| Crystal | Case | Method | Remark | Result |
|---|---|---|---|---|
| NH2/NH-terminated amorphous Si3N4 (4.3 NH2/nm², 4.3 NH/nm²) | band of the antisymmetric N-H stretch of hydrogen-bonded NH2 bonded to Si (one mode per cell), supercell cross-section 1.2 nm² | GGA-PBEsol | not checked against measurements; one small patch, and a learned potential made the glass | infrared intensity (per cell, field normal to the surface) 2.1 km/mol |
| hydroxylated α-cristobalite SiO2(101) (single silanols, 4.9 OH/nm²) | band of the O-H stretch of OH bonded to Si (one mode per cell) at the reacting site after the step O-H* + Mo(NtBu)2(NMe2)2 → O-Mo(NtBu)2(NMe2)* + HNMe2, supercell cross-section 1.6 nm² | rev-vdW-DF2 | not checked against measurements; the product may have lower forms | infrared intensity (per cell, field normal to the surface) 2.8 km/mol |
| (2×1)-reconstructed Si(100) surface with each dimer atom capped by a single H | band of the antisymmetric deformation of CH3 bonded to O (3 modes per cell) at the reacting site after the step Si-H* + Si(nPr)(OMe)3 → Si-Si(nPr)(OMe)2* + MeOH, supercell cross-section 1.2 nm² | GGA-PBEsol | not checked against measurements; the product may have lower forms | infrared intensity (per cell, field normal to the surface) 4.9 km/mol |
| hydroxyl-terminated α-Al2O3(0001) (15.3 μ-OH/nm²) | band of the umbrella of CH3 bonded to Si (2 modes per cell) at the reacting site after the step O-H* + SiMe2(NMe2)2 → O-SiMe2(NMe2)* + HNMe2, supercell cross-section 1.4 nm² | GGA-PBEsol | not checked against measurements; the product may have lower forms | infrared intensity (per cell, field normal to the surface) 19 km/mol |
| fluorinated rutile SnO2(110), with 4.7 terminal F and 4.7 bridging F per nm² | band of the skeletal bend at Sn bonded to two F and four O (mixed with the symmetric Sn-F stretch of F bonded to two Sn; 2 modes per cell), supercell cross-section 1.3 nm² | GGA-PBEsol | not checked against measurements; rough, from few k-points | infrared intensity (per cell, summed over both in-plane directions) 0.1 km/mol |
| otherwise H-covered 3C-SiC(001)-2×1 | band of the Si-H stretch of SiH bonded to two C and Si (one mode per cell) at the reacting site before the step C2H2(g) → C2H2* (at the two atoms of one dimer (bare Si and bare Si)), supercell cross-section 1.5 nm² | r2SCAN+rVV10 | not checked against measurements | infrared intensity (per cell, field normal to the surface) 7.3 km/mol |
| bare Mo(110) | band of the symmetric N-H stretch of NH2 bonded to two Mo (one mode per cell) at the reacting site after the step NH3 → NH2* + H* (NH3 dissociates at a bond to H), 1.1 nm² cell | GGA-PBEsol | not checked against measurements; the product may have lower forms | infrared intensity (per cell, field normal to the surface) 1.4 km/mol |
| Si0.5Ge0.5(100)-(2×1):H (one H bonded to each dimer atom) | band of the Mo-Si stretch of Si bonded to two Ge, Mo and Si (mixed with the motion of the slab's own bonds; one mode per cell) at the reacting site after the step Si-H* + MoO2Cl2 → Si-MoO2Cl* + HCl, supercell cross-section 1.2 nm² | r2SCAN+rVV10 | not checked against measurements; this method's intensities are noisy on Si and Ge, and weak ones by twofold or more; one random arrangement of the alloy; the product may have lower forms; less sure, as it couples to atoms that were held | infrared intensity (per cell, field normal to the surface) 0.5 km/mol |
| hydroxylated m-HfO2(001) with 7.6 bridging OH/nm² | band of the skeletal bend at Hf bonded to three Cl and three O (mixed with the bend of OH bonded to three Hf; antisymmetric Hf-O stretch of O bonded to three Hf; one mode per cell) at the reacting site after the step O-H* + HfCl4 → O-HfCl3* + HCl, supercell cross-section 1.1 nm² | GGA-PBEsol | not checked against measurements; the product may have lower forms; less sure, as it couples to atoms that were held | infrared intensity (per cell, field normal to the surface) 4.3 km/mol |
| clean Ge(001)-2×1 | band of the scissor of SiH2 bonded to Ge and Si (mixed with the antisymmetric deformation of SiH3 bonded to Si; one mode per cell) at the reacting site after the step Si2H6(g) → Si2H5* + H* (at neighbouring atoms of two dimers in one row (bare Ge and bare Ge)), 2.6 nm² cell | rev-vdW-DF2 | not checked against measurements; the product may have lower forms | infrared intensity (per cell, field normal to the surface) 2.7 km/mol |
| clean Si0.75Ge0.25(001)-2×1 | band of the scissor of SiH2 bonded to two Si (mixed with the scissor of SiH2 bonded to Si; one mode per cell) at the reacting site after the step Si2H6(g) → Si2H5* + H* (at the two atoms of one dimer (bare Si and bare Si)), supercell cross-section 2.4 nm² | rev-vdW-DF2 | not checked against measurements; the product may have lower forms | infrared intensity (per cell, field normal to the surface) 42 km/mol |
| AlN(10-10) with 1 ML NH2 atop surface Al and 1 ML H atop surface N (one per site) | band of the rock of NH2 bonded to Al (2 modes per cell) at the reacting site before the step N-H* + SiMe3(NMe2) → N-SiMe3* + HNMe2, supercell cross-section 0.9 nm² | rev-vdW-DF2 | not checked against measurements; less sure, as it couples to atoms that were held | infrared intensity (per cell, field normal to the surface) 0.6 km/mol |
| bare Cu(111) | band of the bend of CH bonded to two C (mixed with the C-C stretch of CH bonded to two C; bend of CH bonded to two C and Cu; the 4th highest in wavenumber of 8 such; one mode per cell) at the reacting site after the step aniline → NHPh* + H* (aniline dissociates at a bond to H), 0.9 nm² cell | r2SCAN+rVV10 | not checked against measurements; the product may have lower forms | infrared intensity (per cell, field normal to the surface) 0.1 km/mol |
| hydroxylated wurtzite ZnO(0001) slab carrying 5.6 bridging OH groups per square nanometer | band of the Mo-O stretch of O bonded to Mo (one mode per cell) at the reacting site after the step O-H* + MoO2Cl2 → O-MoO2Cl* + HCl, supercell cross-section 1.1 nm² | rev-vdW-DF2 | not checked against measurements; the slab has an unscreened polarization field; the product may have lower forms | infrared intensity (per cell, field normal to the surface) 100 km/mol |